DFT results

Within PBEsol + Boltzmann transport, NbAu2 (P6/mmm) (remark: the same calculation in r2SCAN missed its lab check; the phonons aren't converged; the lattice has imaginary phonons at 295 K in one or more functionals) is found to have an a-axis phonon-limited resistivity at 673 K of 57.0 μΩ cm, a ρc(673 K), phonon-limited of 20.6 μΩ cm and an average electrical resistivity over crystal directions at 673 K, phonon scattering only of 35.8 μΩ cm.
Ni_{Ge} in Ge (germanium) (net spin 1 μB at charge -1 and 2 μB at charge -2) was studied in DD-r2SCAN (remark: the spin is unsure; such values missed their lab check), where its vertical optical emission energy, conduction band to defect, charge -1 before capture equals 0.25 eV, its vertical excitation energy from the defect level to the CBM, initial charge state -2 equals 0.36 eV, its classical (Franck-Condon) emission energy for radiative hole capture at charge -2 equals 0.34 eV and its Franck-Condon photoionization energy for hole release from charge -1 equals 0.45 eV.
W(110): AlH2(N(CH3)3)* -> AlH(N(CH3)3)* + H* was studied in optB88-vdW//rev-vdW-DF2 (remark: the same calculation in rev-vdW-DF2 missed its lab check), where its barrier height from the adsorbed reactant to the transition state equals 0.15 eV.
An O atom (bonded to 3 In and 1 Zn; 3.58 Å from the defect) at interstitial H (charge -1; as a hydroxyl; nearest metals In at 2.6 Å, In at 2.6 Å, Zn at 2.7 Å, In at 2.7 Å and In at 2.9 Å) in indium zinc oxide (amorphous, 1 In per 1 Zn) was studied in r²SCAN (remark: such values missed their lab check; a learned potential made the glass; it may ionize in a larger cell; metals trap two of the electrons, and in HSE06 such forms are almost never as stable as charge +1), where its ¹⁷O quadrupolar coupling constant C_Q equals -1.22 MHz and its EFG asymmetry parameter η equals 0.81.